[r2SCAN+rVV10//rev-vdW-DF2] reaction Al(CH3CH(CH2)CH3)(CH3CH(CH3)O)* → Al(CH3CH(CH2)CH3)* + CH3CH(CH3)O* on Al-terminated Al3Ti(110) (remark: the same calculation in rev-vdW-DF2 missed its lab check; the saddle has no imaginary mode on a rigid slab): activation barrier from the adsorbed reactant = 0.80 eV
[rev-vdW-DF2] elementary step CHCHCHCCCHO* + * → CHCHCHCCCO* + H* on Ru(10-11) (remark: this method missed its lab check): activation barrier from the adsorbed reactant = 1.03 eV
[r2SCAN+rVV10//rev-vdW-DF2] dissociation of adsorbed Co(cyclo[CCHCHCHCH])(CO)2 into Co(CO)2* and cyclo[CCHCHCHCH]* on Co(0001) (remark: the same calculation in rev-vdW-DF2 missed its lab check; its magnetic state may differ from rev-vdW-DF2's): activation barrier from the adsorbed reactant = 0.89 eV
[optB88-vdW//rev-vdW-DF2] the reaction SiH2OCH(CH3)2* → CH3CH(CH3)O* + SiH2* on Si-terminated C49-TiSi2(021) (axes a < c < b) (remark: the same calculation in rev-vdW-DF2 missed its lab check): activation barrier from the adsorbed reactant = 0.35 eV
[RPBE//rev-vdW-DF2] elementary step *CH3CH2CH2C → *CH3CH2CHC + *H over Sc/Si-terminated ScSi(010) (lattice parameters ordered c < a < b) (remark: the program warned about an electronic state): activation barrier from the adsorbed reactant = 0.75 eV
[rev-vdW-DF2] elementary step Mo(CO)6* → Mo(CO)5* + CO* over the Si termination of hexagonal MoSi2(10-11) (remark: this method missed its lab check): activation barrier from the adsorbed reactant = 0.90 eV, energy of the transition state relative to the gas-phase reactant = 0.50 eV
[optB88-vdW//rev-vdW-DF2] reaction Rh(acac)3* → Rh(CH3C(O)CHC(CH2)O)(acac)2* + H* on Rh(111) precovered with 7.6 H per nm², 1.57 nm² cell, acac: acetylacetonate (remark: the same calculation in rev-vdW-DF2 missed its lab check on clean surfaces' barriers): activation barrier from the adsorbed reactant = 0.67 eV, energy of the transition state less that on the clean surface, both relative to the gas = 0.38 eV
[optB88-vdW//rev-vdW-DF2] dissociation step *SiH2CH2CHCH2 → *CH2CHCH2 + *SiH2 on the (110) facet of CoSi2 terminated by both Co and Si (remark: the same calculation in rev-vdW-DF2 missed its lab check; the barrier may be too low, as DFT didn't follow the whole path; a much lower path may exist): activation barrier from the adsorbed reactant = 1.17 eV
[optB88-vdW//rev-vdW-DF2] the reaction SiF(CH3)2* → Si(CH3)2* + F* on Ir(111) (remark: the same calculation in rev-vdW-DF2 missed its lab check): activation barrier from the adsorbed reactant = 1.35 eV
[optB88-vdW//rev-vdW-DF2] Ta(CO)* dissociation to Ta* + CO* over Al-terminated Al3Ta(110) (remark: the same calculation in rev-vdW-DF2 missed its lab check): activation barrier from the adsorbed reactant = 1.60 eV
[r2SCAN+rVV10//rev-vdW-DF2] reaction Ru(cyclo[CCHCHCHCHCH])* → Ru* + cyclo[CCHCHCHCHCH]* on Ru/Si-terminated CsCl-type RuSi(110) (remark: the same calculation in rev-vdW-DF2 missed its lab check): activation barrier from the adsorbed reactant = 1.39 eV
[r2SCAN+rVV10//rev-vdW-DF2] elementary step CHNHC* + * → CNHC* + H* on Ni(111) (remark: the same calculation in rev-vdW-DF2 missed its lab check): activation barrier from the adsorbed reactant = 0.95 eV
[RPBE//rev-vdW-DF2] CHCCC(a) → CHC(a) + C2(a) on the molybdenum (321) surface: activation barrier from the adsorbed reactant = 0.39 eV
[optB88-vdW//rev-vdW-DF2] surface reaction CH3N(CH2)CHCN(CH2)CH3* → CH3N(CH2)CCHN(CH2)CH2* + H* on the Ni-terminated δ-Ni2Si(100) surface (axes b < a < c) (remark: the same calculation in rev-vdW-DF2 missed its lab check; the barrier may be too low, as DFT didn't follow the whole path): activation barrier from the adsorbed reactant = 1.01 eV
[rev-vdW-DF2] the reaction HCO* → CH* + O* on Al/Co-terminated CoAl(110) (remark: this method missed its lab check): activation barrier from the adsorbed reactant = 0.47 eV
[r2SCAN+rVV10//rev-vdW-DF2] reaction Al(CH3CH(CH2)CH3)3I* → Al(CH3CH(CH2)CH3)2I* + CH3CH(CH2)CH3* on Al-terminated γ-TiAl(110) (remark: the same calculation in rev-vdW-DF2 missed its lab check; the slab's lower magnetic state isn't used): activation barrier from the adsorbed reactant = 0.53 eV
[RPBE//rev-vdW-DF2] the reaction Ti(NH2)Br* → Ti(NH)Br* + H* on N/Ti-terminated TiN(100) (remark: the barrier may be too low, as DFT didn't follow the whole path): activation barrier from the adsorbed reactant = 0.82 eV
[RPBE//rev-vdW-DF2] *SiIN(C(CH3)(NCH3))(CH3) → *Me-amd + *SiI on NiSi(111) (Ni/Si-term.), Me-amd: N,N'-dimethylacetamidinate (remark: the surface itself rearranges; a lower path, on which other bonds change too, may exist): activation barrier from the adsorbed reactant = 0.57 eV
[r2SCAN+rVV10//rev-vdW-DF2] the reaction CH3C* → CH2C* + H* on Co/Si-terminated CoSi(100) (remark: the same calculation in rev-vdW-DF2 missed its lab check; the slab's lower magnetic state isn't used): activation barrier from the adsorbed reactant = 0.68 eV
[r2SCAN+rVV10//rev-vdW-DF2] the reaction C2H6* → C2H5* + H* on Al-terminated RuAl(100) (remark: the same calculation in rev-vdW-DF2 missed its lab check): activation barrier from the adsorbed reactant = 1.44 eV, energy of the transition state relative to the gas-phase reactant = 1.23 eV
[r2SCAN+rVV10//rev-vdW-DF2] the reaction CH3CH* → CH3C* + H* on Si-terminated TiSi(210) (axes b < c < a) (remark: the same calculation in rev-vdW-DF2 missed its lab check): activation barrier from the adsorbed reactant = 0.99 eV
[r2SCAN+rVV10//rev-vdW-DF2] loss of one Br atom from adsorbed Al(CH3)Br to the Al/Sc-terminated Al3Sc(111) surface, leaving Al(CH3)* and Br* (remark: the same calculation in rev-vdW-DF2 missed its lab check): activation barrier from the adsorbed reactant = 0.18 eV
[r2SCAN+rVV10//rev-vdW-DF2] reaction AlH(acac)* → Al(acac)* + H* on Cu(111), acac: acetylacetonate (remark: the same calculation in rev-vdW-DF2 missed its lab check): activation barrier from the adsorbed reactant = 0.23 eV
[optB88-vdW//rev-vdW-DF2] dissociation step COOH(ad) → CO(ad) + OH(ad) on β-Mo2N(001) with mixed Mo/N termination (remark: the same calculation in rev-vdW-DF2 missed its lab check): activation barrier from the adsorbed reactant = 0.13 eV
[optB88-vdW//rev-vdW-DF2] the reaction AlH2I* → AlHI* + H* on Al-terminated θ-CuAl2(001) (remark: the same calculation in rev-vdW-DF2 missed its lab check): activation barrier from the adsorbed reactant = 0.35 eV, energy of the transition state relative to the gas-phase reactant = -1.54 eV
[r2SCAN+rVV10//rev-vdW-DF2] SiH2Cl2* → SiHCl2* + H* on the Si-terminated NiSi2(111) surface (remark: the same calculation in rev-vdW-DF2 missed its lab check): activation barrier from the adsorbed reactant = 0.56 eV, energy of the transition state relative to the gas-phase reactant = 0.19 eV